DFT results

* Ca₆Ge₂ON (Fm-3m): DFT-r2SCAN CIELAB lightness 58, color coordinate a* -4, b* value -7, C*_ab 8
* NbInBa₄O₈ (Cmmm): DFT-HSE06 theoretical electronic band gap 4.6 eV